LDA gives a slab model of the (101) surface of CuTh$_{2}$ (~9 Å thick, outermost Cu replaced by Zn) a work function φ of 3.6 eV. GGA-PBE gives a freestanding sheet of monoclinic NbS$_{4}$Sn (No. 12) (1 ML) a work function φ of 5.8 eV. GGA-PBEsol predicts that monoclinic GeN$_{4}$SiSn (No. 11) has a mean nearest-neighbour (NN) distance of silicon for a coordination number of 4 of 1.762 Å and a mean nearest-neighbour (NN) distance of tin for a coordination number of 4 of 2.016 Å. GGA-PBEsol gives the (010) surface of LaYSc2O6 (Cm) (5.2 Å film) an E$_{vac}$ − E$_{CBM}$ of 1.5 eV. r²SCAN gives trigonal Al$_{3}$AsBiSb (No. 156) a mean atomic volume of 28 Å³ per atom. rev-vdW-DF2 gives a freestanding sheet of tetragonal MgO$_{2}$Pb (No. 99) (1 ML) (remark: doubtful) an E$_{vac}$ − E$_{VBM}$ of 4.5 eV. GGA-PBE predicts that monoclinic B$_{8}$FeMn (110) (No. 10) (7.5-Å-thick slab) has a theoretical electronic band gap of 0.0 eV. PBE+D3(BJ) predicts that $\mathrm{N_{S}}$ (site 2 of 3) in monoclinic titanium trisulfide (TiS$_{3}$) (No. 11) (sublattice concentration 1/24) (remark: doubtful) has a substitutional energy of 2.7 eV. GGA-PBEsol predicts that monoclinic AsGa$_{6}$P$_{3}$Sb$_{2}$ (100) (No. 5) (18.4-Å-thick slab) (remark: doubtful: it includes the strain energy of another functional's geometry) has a surface energy γ of 0.6 J/m^2. GGA-PBE gives the (11$\bar{2}$0) face of hexagonal aluminum diboride (AlB$_{2}$) (No. 191) (7.5-Å-thick slab) a work function φ of 4.9 eV. PET-OMat-S (machine-learned potential) gives $\mathrm{Al_{In}}$ in orthorhombic Ga$_{2}$InN$_{3}$ (No. 36) (sublattice concentration 1/4) a substitutional energy of -2.8 eV. r2SCAN+D3(BJ) gives rhombohedral Al$_{2}$Ga$_{3}$P$_{5}$ (11$\bar{2}$0) (No. 160) (5.8-Å-thick slab) a theoretical direct gap E$_{g}$,dir of 0.815 eV. HSE06@PBE gives the (10-10) surface of wurtzite AlN (P63mc) (16.3 Å film) an E$_{vac}$ − E$_{CBM}$ of 2.6 eV. Measurements on AlN (P63mc) find an electron affinity of 1.9 eV. WC predicts that $\mathrm{Cl_{P}}^{×}$ (site 2 of 2) in monoclinic BrClLi$_{8}$P$_{2}$ (No. 10) (24-atom simulation cell, with respect to the elemental phases) (remark: doubtful: it includes the strain energy of another functional's geometry) has an energy of formation of 0.0 eV. r²SCAN predicts that Sb substituting for S (site 1 of 3) in Zr2S3Te (P3m1) (under +3% of biaxial strain in the (0001) plane (on the ordered crystal's own axes), 1 in 12) (remark: doubtful: the average over energy may be far from the value at the Fermi level itself, and can even change the other way) has a density of electronic states g(E) within roughly 0.4 eV on either side of the Fermi level of 0.296 states/eV per atom. GGA-PBE predicts that orthorhombic BaO$_{6}$SnSrTi (No. 47) has a hole eff. mass (directional harmonic avg.) of 1.123 m_0 and a maximum zone-centre phonon frequency ω$_{max}$ of the modelled cell of 706.3 cm^-1. GGA-PBE gives monoclinic GeHfSi$_{3}$Ti (100) (No. 5) (8.6-Å-thick slab) a work function φ of 4.1 eV. SevenNet-0 (machine-learned potential) gives monoclinic N$_{4}$OSTi$_{4}$ (No. 8) a formation energy from the elements of -1.6 eV/atom. GGA-PBEsol gives a neutral O vacancy (site 1 of 2) in LiO (P-62m) (36-atom cell, Li-rich) an energy of formation of -2.3 eV. r2SCAN+D3(BJ) predicts that orthorhombic zinc silicate (Zn$_{2}$SiO$_{4}$) (No. 55) has a hole eff. mass (directional harmonic avg.) of 1.179 m_0. GGA-PBE gives $\mathrm{P_{Ga}}^{×}$ in cubic Al$_{3}$GaP$_{4}$ (No. 215) (periodic cell with 32 atoms) an average outward movement of the atoms coordinating the defect site of 0.031 Å and a maximum host-atom displacement Δr$_{max}$ of 0.031 Å. PBE+D3(BJ) gives a sheet of 1T-HfS2 (P-3m1) (3 layers) a cleavage energy of 0.4 J/m^2. r²SCAN predicts that trigonal FeMnNi (11$\bar{2}$0) (No. 156) (3.6-Å-thick slab) (remark: doubtful) has a work function φ of 3.8 eV. SevenNet-0 (machine-learned potential) predicts that orthorhombic FeMnNi$_{2}$ (110) (No. 47) (8.0-Å-thick slab) (remark: not the ground state) has a surface energy γ of 1.4 J/m^2.